DFT-r2SCAN predicts that Ba4AgIn [P4/mmm] has a density of states within about 0.4 eV of the Fermi level of 1.002 states/eV per atom.
DFT-PBEsol gives the (100) surface of hafnium aluminum phosphide (Hf4AlP) [I422, no. 97] (16.3 Å thick film) a surface energy of 2.51 J/m².
PET-OMat-S (machine-learned potential) gives Li substituting for Ag (site 2 of 2) in 4H-Ag [P63/mmc] (1 in 36) a substitution energy of -0.63 eV.
OFR2 gives tantalum vanadium boride (TaVB3) [Cmcm, no. 63] a calculated band gap of 0.00 eV.
DFT-r2SCAN predicts that a (010) film of Mg-Ti-Au compound MgTiAu4 (~9 Å thick ({001} of the parent tetragonal lattice), outermost Au replaced by Cu) has a density of states within about 0.2 eV of the Fermi level of 0.504 states/eV per atom, a spin polarisation near the Fermi level of 49.28 % and a largest spin moment on one atom of 0.890 μB.
DFT-PBEsol gives the Sr-Ca compound Sr3Ca5 [R-3m, no. 166] a bulk modulus of 15 GPa.
DFT-HSE06 gives silver aluminum indium selenide (Ag4Al3InSe8) [C2, no. 5] a calculated band gap of 1.90 eV.
BLYP gives the (110) surface of HfTiMoPd [P4mm] (9.1 Å film) (remark: doubtful: it includes the strain energy of another functional's geometry) a surface energy of 1.48 J/m².
DFT-r2SCAN predicts that the neutral Ta_Ga defect in Hf-Ta-Ga compound Hf3Ta2Ga3 [P-31m, no. 162] (48 atoms/cell) has a mean outward shift of the defect site's first shell of neighbours of 0.007 Å and a largest shift of a host atom of 0.257 Å.
PET-OMat-S+D3(BJ) (machine-learned potential) predicts that a sheet of BrRhTe [P3m1, no. 156] (thickness 1 layer) has a cleavage energy of 0.40 J/m².
DFT-HSE06 predicts that the (001) surface of Mg2Y [I41/amd] (6.9 Å film) has a density of states within about 0.2 eV of the Fermi level of 0.602 states/eV per atom.
DFT-PBEsol predicts that the In_Pb defect in Sc-Pd-Pb compound Sc2Pd2Pb [P4/mbm, no. 127] (1 in every 6 substituted) has a density of states within about 0.4 eV of the Fermi level of 0.552 states/eV per atom.
DFT-HSE06 gives the Ti-In-Hg compound Ti4In9Hg [Pm, no. 6] (widely separated impurity pair) (remark: doubtful: the average over energy may be far from the value at the Fermi level itself, and can even change the other way) a density of states within about 0.4 eV of the Fermi level of 0.543 states/eV per atom.
DFT-HSE06 gives the Co_Ir defect (site 2 of 2) in V-Cr-Ir compound VCrIr6 [P-6m2, no. 187] (1 in every 18 substituted) a substitution energy of 1.35 eV.
SevenNet-l3i5 (machine-learned potential) gives the Hf-W-Ga compound Hf2WGa2 [P4/mbm, no. 127] (remark: without LO-TO splitting) a highest zone-center phonon of 282 cm⁻¹.
optB86b-vdW gives the neutral V_Sr defect in strontium rhodium germanide (SrRhGe3) [I4mm, no. 107] (25-atom supercell, referenced to the pure elements) (remark: doubtful: it includes the strain energy of another functional's geometry) a formation energy of 3.93 eV.